* BaMg<sub>2</sub>O<sub>8</sub>P<sub>2</sub> (P-3, No. 147): PET-MAD-S 1.6 (machine-learned potential) mean atomic volume 15.3 Å³ per atom
* Co<sub>2</sub>NiP<sub>6</sub>Si<sub>3</sub> (C2, No. 5), biaxially strained by -1.2% in the (010) plane: DFT-r2SCAN mean atomic volume 16.4 Å³ per atom
* Er<sub>3</sub>InO (Pm-3m, No. 221): MACE-MPA-0 (machine-learned potential) mean atomic volume 21.8 Å³ per atom
* Ag<sub>2</sub>V (P6/mmm, No. 191): DFT-r2SCAN (remark: not the ground state; doubtful) mean atomic volume 15.9 Å³ per atom